{"compound": "HfZrS3Se", "space_group": "Pm", "system": "Cl substituting for S (site 3 of 3), 1 in 12", "method": "PBE+D3(BJ)", "energy of substitution [eV]": -0.3}
{"compound": "MgPb₄SnSe₄S₂", "space_group": "P2/m", "method": "GLLB-SC", "effective mass of electrons [m_e]": 0.22}
{"compound": "CdZn₂SSe₂", "space_group": "P3m1", "system": "(112̄0) surface plane, d_slab = 8.1 Å", "method": "PBEsol", "⟨dNN⟩ [Å]": 2.369, "slab thickness between the outermost nuclei [Å]": 6.543, "smallest interatomic separation [Å]": 2.252}
{"compound": "antifluorite disodium telluride", "system": "(110) surface plane, d_slab = 7.8 Å", "method": "PET-OMat-S (machine-learned potential)", "surface energy γ [J/m^2]": 0.3}